1. WAg<sub>2</sub>Cu (P4/mmm): PET-OMat-S (machine-learned potential) lowest zone-center optical phonon frequency (negative if imaginary) 85.47 cm-1
2. Hg<sub>4</sub>SiGe<sub>3</sub>Te<sub>4</sub> (P3m1), under biaxial strain of -2.25% in the (0001) plane: GGA-PBEsol (remark: doubtful) total energy per atom referenced to zero strain 4.803 meV atom⁻¹
3. Cu2HgGeSTe2Se (Cm), on the lattice of Cu2HgSiSTe2Se: GGA-PBEsol D(E) averaged from about 0.2 eV below to about 0.2 eV above E<sub>F</sub> 0.085 states/eV per atom
4. Hf2ZnAl3 (R-3m): HISS (remark: without LO-TO splitting) highest-frequency Γ mode without LO–TO splitting 485 cm-1
5. InGa3P2As2 (R3m): GGA-PBEsol volume per atom 22.7 A^3/atom
6. Pb<sub>5</sub>Sn<sub>3</sub>Se<sub>8</sub> (R-3m), in the Cd<sub>5</sub>Sn<sub>3</sub>Se<sub>8</sub> lattice: HSE06 hybrid DFT calculated energy gap 0.00 eV
7. KLiO (F-43m), in the LiAgO lattice: SOGGA (remark: without LO-TO splitting) highest-frequency Γ mode without LO–TO splitting 455 cm-1
8. TaVMo<sub>2</sub> (Cmmm): r²SCAN+D3(BJ)-ATM D(E) averaged from about 0.2 eV below to about 0.2 eV above E<sub>F</sub> 0.747 states/eV per atom, Fermi-surface average of v<sub>F</sub> 5.421 10⁵ m/s